DFT results

According to r2SCAN, the lithium thallium molybdenum oxide LiTl3Mo2O8 [P63mc] has a self-trapped hole (STH) level above E_v of 2.20 eV and a STH binding energy of 0.761 eV.